Simulation summary

When Rh(EtCp)(cyclo[CCH2CH2CHCHCH2CH2CH]) adsorbed on Rh(100) is calculated with r2SCAN+rVV10//rev-vdW-DF2 (remark: the same calculation in rev-vdW-DF2 missed its lab check; an adsorbate's ring lies on the surface, and has nearly left its metal; some starts fell apart, so it may be short-lived), the formation energy with Rh(s), CH4(g) and H2(g) as reference states is 12.55 eV.
When In substituting for Hf near the a-HfO2/a-InGaZnO4 interface (0.4 Å into amorphous HfO2 from interface 1, site bonded to 6 O, E_F at the VBM of amorphous InGaZnO4, vs tetragonal In and hcp Hf) is calculated with HSE06 (remark: one site in one model; includes a wider rearrangement of the stack; not converged with the cell's size; a hybrid's energy for a metal is a doubtful reference; not checked against measurements), the defect formation energy in charge state +1 is 5.69 eV.
We ran r²SCAN on near-interfacial Ag_i defect in an a-HfO2/a-InGaZn4O7 stack (3.7 Å into the amorphous InGaZn4O7 from interface 2, bonded to 4 O at charge +5, bonded to 3 O + 3 Zn at charge +1, Fermi level at the VBM of amorphous InGaZn4O7, against fcc Ag) (remark: one site in one model; includes a wider rearrangement of the stack; the defect moves or rebonds away from this site; its depth differs with its charge; not checked against measurements) and found that its defect formation energy in charge state +4 is -1.08 eV, its defect formation energy in charge state +3 is -0.86 eV and its defect formation energy in charge state +2 is -0.61 eV.
We ran r²SCAN on O vacancy in amorphous In–Y–O with a cation ratio In:Y of 5:1 (site-averaged, Fermi level at the conduction band minimum (n-type limit), ½O2 reference) (remark: a learned potential made the glass; not checked against measurements; some of its traps are shallow in r2SCAN, and may ionise in a larger cell; at some sites another trap is over 1 eV lower) and found that its formation energy in charge state 0 is 3.85 eV.